Simulation summary

freestanding HfO2 membrane with (111) faces and 6 cation layers, derived from the polar oIII polymorph (Pca2_1), polar axis c, with 1 × (OH⁻ added on the positive face and H⁺ added on the negative face), doped with 1 Si for Hf per 45 Å² cell, dopants in the outermost cation layer at the polarization's positive face by r2SCAN+rVV10 (remark: not checked against measurements; sensitive to the arrangement of H) -> change in the vacuum level difference across the slab relative to the undoped slab (positively polarised face minus negatively polarised face) -0.28 eV
a free-standing (001) film of 6 cation layers cut from monoclinic (P21/c) Hf0.5Zr0.5O2, Hf and Zr in alternate planes, 2×1 cell, bare, doped with 2 La for Hf and 1 O vacancy per 53 Å² cell, dopants in the middle layers by LDA on r2SCAN+rVV10 geometries (remark: not checked against measurements; its sign can depend on which middle layer the dopants took) -> change in vacuum level difference upon doping (initially higher-E_vac face minus initially lower-E_vac face) -0.21 eV